Simulation summary

compound  case  functional  remark  result
dangling bond of O3≡Ge• type near the Ge(001)/GeO₂ interface  3.7 Å into the amorphous GeO2 from interface 2, total charge +1, reaction: Ge-H + H on an anion → bare Ge + H2  HISS  one path at one site in one model; not checked against measurements  forward barrier 1.55 eV; reverse barrier 0.03 eV; reaction energy (final less initial state) 1.53 eV
an O vacancy near the interface of SiO2 on 4H-SiC(11-20)  0.0 Å into the amorphous SiO2 from interface 1, total charge 0, reaction: Si-Si + H2 → Si-H + H-Si  HSE06  one path at one site in one model; may include a change elsewhere in the stack; the reactants have a lower arrangement; not checked against measurements  forward barrier 1.84 eV; reaction energy (final less initial state) -0.02 eV
silicon dangling bond with two Si neighbors and one O neighbor, near the interface between Si(001) and SiO₂  1.2 Å into the Si from interface 1, total charge -1, reaction: Si-H → bare Si + H in a nearby bond  HISS  one path at one site in one model; a carrier stays in the bands, so the reacting atoms have another charge; the same calculation in HSE06 missed its lab check  forward barrier 3.18 eV; reverse barrier 0.60 eV; reaction energy (final less initial state) 2.58 eV
O-vacancy defect near the interface of an amorphous Al₂O₃ film on amorphous InGaZnO₄  2.4 Å into the amorphous InGaZnO4 from interface 1, total charge 0, reaction: the O vacancy + H2 → 2 H on its cations  r2SCAN+rVV10  one path at one site in one model; the H2 is bound to the site; may include a change elsewhere in the stack; the start is hardly a minimum; the reactants have a lower arrangement; not checked against measurements  forward barrier 0.01 eV; reaction energy (final less initial state) -1.51 eV